HSE gives Mg4Pd2GaAl [P-6m2] (remark: doubtful: it includes the strain energy of another functional's geometry) a formation energy of -0.6 eV/atom.
WC predicts that VCu3 [Pm-3m] has a net magnetic moment of 0.7 μB/atom.